SiH2(NEt2)2 adsorbed on a free monolayer of WSe2, molecular adsorbate, areal density 0.66 nm⁻² by HSE06-D3//r2SCAN+rVV10 (remark: not checked against measurements) => Ead (negative values indicate attraction to the surface) -1.02 eV
(001)-oriented anatase TiO2 after surface hydroxylation (4.7 × 10¹⁴ terminal OH groups/cm²), surface O atom (bonded to 2 Ti, and to Hf of the adsorbate; 1.4 Å below the adsorbate-free surface's top heavy atom) beside intact adsorbed Hf(OMe)4, adsorbed at an areal density of 0.78/nm² by r2SCAN ΔSCF on r2SCAN+rVV10 geometries (remark: its lab check passed, but had no case like this; the real surface's full reconstruction is left out) => O 1s core-level binding energy (CLBE, from the surface's pre-adsorption vacuum level, aligned to one measured peak) 535.49 eV, binding energy offset of the oxygen 1s photoemission peak from the substrate's own peak -0.16 eV, ΔBE_initial(O 1s) vs. substrate peak -0.40 eV, final-state (screening) contribution to the O 1s binding energy shift from the substrate line 0.24 eV
(110) face of bare copper, ordered monolayer of the phosphonic acid C8H19O3P (R-PO(OH)2 → RPO3H* + ½ H2, R = octyl), coverage 3.19 molecules nm⁻², 2 per surface cell by r2SCAN+rVV10 on rev-vdW-DF2 geometries (remark: not checked against measurements) => work function of the bare surface 4.55 eV
amorphous phase of In-Ga-Zn-O with 5:1:3 cation stoichiometry, O atom (neighbours Ga at 1.79 Å (which has 4 O), Zn at 1.94 Å (4 O), In at 2.23 Å (4 O); 3.48 Å from the defect) at an O vacancy holding one H (charge -1; as H on metal; the missing O was bonded to 2 In, 1 Ga and 1 Zn; nearest metals Ga at 1.8 Å, In at 2.1 Å, In at 2.2 Å, Zn at 2.2 Å and In at 3.5 Å) by r2SCAN (remark: not checked against measurements; a learned potential made the glass; it may ionize in a larger cell; metals trap two of the electrons, and in HSE06 such forms are almost never as stable as charge +1; without the cell's charged background, about 0.2 eV higher per unit of positive charge; with the core hole its sign may differ) => initial-state contribution to the O 1s binding energy shift from the average over O atoms in the defect-free film -0.39 eV, defect-induced initial-state shift in the O 1s binding energy of the same atom -0.41 eV
Si(110)–SiO2 interface, O atom (bonded to 2 Si at 1.62 to 1.68 Å with an angle of 140°; 2.7 Å from the defect's centre; 0.3 Å into the Si from the interface) at a Si vacancy (charge -2; 2.9 Å into the Si from the interface) in a stack by HSE06 (remark: one small model of the interface) => oxygen partial atomic charge (IAO scheme, ground state) -0.90 e
F-43m AlAs host with silicon incorporated at 3.12% of the aluminum lattice positions (6.8×10²⁰ cm⁻³), neutral dopants in a periodic supercell, undoped r2SCAN lattice parameters, without SOC by TASK on r2SCAN geometries (remark: not checked against measurements) => Fermi energy above the conduction band edge for jellium doping of the pure host to the same electron density 0.357 eV
H3PO4-assisted hydrolysis of the Ge–Si bond in the SiGe cluster model GeH2(OH)-SiH3 in aqueous solution, 3 extra explicit H2O, [etchant] = 1 M, direct route, no adduct by LC-ωPBE-D3(BJ)/SMD//B3LYP-D4 (remark: this method missed its lab check; ωB97M-V's barriers for Ge and SiGe are far above those from measured etch rates) => effective activation Gibbs energy at 25 °C (maximum rise above the lowest preceding minimum, reactants included) 178.6 kJ mol⁻¹, log10 of the pseudo-first-order Eyring rate constant per bond in s⁻¹ at 25 °C and 1 mol/L etchant -18.5
the aqueous half-reaction [As(C2O4)(OH)4]⁻ + 2 H⁺ + 2 e⁻ ⇌ [As(C2O4)(OH)2]⁻ + 2 H2O, ligand, in any protonation state: oxalate by ωB97M-V/SMD//B3LYP-D4 with 12 explicit outer waters (remark: the method's mean absolute error on like measurements is 0.19 V) => E⁰ vs. standard hydrogen electrode 0.50 V